DFT results

Q: What does DFT (r2SCAN) give for a (100)-oriented surface of Sc$_{2}$Se$_{2}$Te in Immm (slab thickness = 7.8 Å)?
A: The electron affinity (EA) is 3.98 eV.

Q: What does DFT (PBEsol) give for In substituting for Ti (site 2 of 3) in Li2Ti6O13 in C2/m (1 in 12) (remark: doubtful: the cell isn't fully relaxed)?
A: The substitutional energy is 7.16 eV.

Q: What does PET-OMAD-S (machine-learned potential) give for a (100)-oriented surface of PtSbAs in P2$_{1}$/c (slab thickness = 12.5 Å)?
A: The surface energy σ is 0.86 J/m2.

Q: What does DFT (r2SCAN) give for a (10-10)-oriented surface of Fe$_{2}$Co$_{3}$Ga in P-3m1 (slab thickness = 10.3 Å)?
A: The total magnetic moment per atom is 1.73 μB per atom.

Q: What does hybrid DFT (HSE06) give for a (100)-oriented surface of Hf$_{2}$ZnSi in P2$_{1}$/m (slab thickness = 9.9 Å)?
A: The theoretical bandgap energy is 0.00 eV.

Task: estimate the DFT (PBEsol) result for AgCdGaSe$_{3}$ in Cc.
Answer: atomic volume 25.6 Å3/atom

Q: What does BEEF-vdW give for a (100)-oriented surface of Tl$_{2}$ZnSnSe$_{4}$ in I-42m (slab thickness = 12.0 Å) (remark: doubtful: it includes the strain energy of another functional's geometry)?
A: The surface energy σ is 0.22 J/m2.

Task: estimate the DFT (r2SCAN) result for a (010)-oriented surface of LaSeO$_{3}$F in P-1 (slab thickness = 13.4 Å).
Answer: surface energy σ 0.58 J/m2

Q: What does hybrid DFT (HSE06) give for Hf$_{6}$GaSb$_{2}$ in P-62m?
A: The theoretical bandgap energy is 0.00 eV.

Q: What does r²SCAN+D3(BJ)-ATM give for Mg$_{2}$CdZn$_{4}$O$_{7}$ in R3m?
A: The theoretical max. energy gap near E$_{F}$ is 0.968 eV and the theoretical energy separation between the highest filled and lowest empty states is 0.968 eV.

Task: estimate the DFT (PBEsol) result for Ni replacing Ru (Ni$_{\mathrm{Ru}}$) (8-fold site) in Ru$_{2}$RhCoAl$_{4}$ in R3m (1 out of 8).
Answer: substitutional energy -0.32 eV

Task: estimate the r²SCAN+SOC result for Ge substituting for Sn in Pd6SnBi2 in Cm (1 in 4).
Answer: density of states N(E) averaged over approximately E$_{F}$ ± 0.4 eV 0.369 states/eV per atom

Q: What does hybrid DFT (HSE06) give for the (101) surface of V5Si3 in I4/mcm (8.4 Å film)?
A: The theoretical bandgap energy is 0.00 eV.
When bulk V5Si3 (I4/mcm) is measured, the band gap is 0 eV (metallic, no gap).

Task: estimate the DFT (PBEsol) result for a neutral Al-on-Sc antisite defect (Al$_{\mathrm{Sc}}$) in Sc$_{3}$Co$_{2}$Al$_{4}$ in P-6 (calculated in a cell of 27 atoms).
Answer: largest displacement of a host atom 0.114 Å

Q: What does r²SCAN+rVV10 give for Li substituting for Co in Co2AlSi2 in P-3m1 (1 in 12)?
A: The substitutional energy is 1.35 eV.

Q: What does TASK give for a neutral H-site vacancy (V$_{\mathrm{H}}$) (site 2 of 2) in H$_{2}$CuSeO$_{5}$ in P-1 (calculated in a cell of 36 atoms)?
A: The net spin magnetisation per cell is 3 μB and the largest on-site spin moment is 0.784 μB.

Q: What does SG4 give for Li substituting for Mg in SrMg2Rh in Cmcm (1 in 16)?
A: The density of states N(E) averaged over approximately E$_{F}$ ± 0.4 eV is 0.508 states/eV per atom.

Q: What does DFT (r2SCAN) give for Mg3ZnGa4 in Immm?
A: The density of states N(E) averaged over approximately E$_{F}$ ± 0.2 eV is 0.322 states/eV per atom.

Q: What does BLYP give for vanadium replacing Sc (site 3 of 3) in Sc$_{5}$O$_{2}$ in P-1 (1 out of 20)?
A: The density of states N(E) averaged over approximately E$_{F}$ ± 0.4 eV is 1.029 states/eV per atom.

Q: What does DFT (PBEsol) give for Fe replacing Ni (Fe$_{\mathrm{Ni}}$) in Ni$_{2}$Zn$_{3}$Ge in Fd-3m (1 out of 8)?
A: The substitutional energy is 0.73 eV.

Task: estimate the DFT (PBEsol) result for MgAuAg$_{3}$ in Cmcm.
Answer: elastic-constant Debye temperature T$_{D}$ 241.3 K

Q: What does LAK give for ScInAl2N4 in P3m1?
A: The theoretical max. energy gap near E$_{F}$ is 1.747 eV and the theoretical energy separation between the highest filled and lowest empty states is 1.747 eV.

Task: estimate the HSEsol result for Cl replacing O (Cl$_{\mathrm{O}}$) (site 1 of 3) in La$_{2}$HfO$_{5}$ in C2/c (dopant: Cl, 2.5%).
Answer: theoretical max. energy gap near E$_{F}$ 3.515 eV, theoretical energy separation between the highest filled and lowest empty states 1.150 eV, net spin magnetisation per cell 1 μB and largest on-site spin moment 0.052 μB

Q: What does DFT (PBEsol) give for O replacing F (O$_{\mathrm{F}}$) in Cs$_{3}$H$_{2}$F in I4/mmm (1 out of 5) (remark: doubtful: the moment doesn't fit the electron count, so bands are partly filled on this k-mesh)?
A: The net spin magnetisation per cell is 0.801 μB and the largest on-site spin moment is 0.445 μB.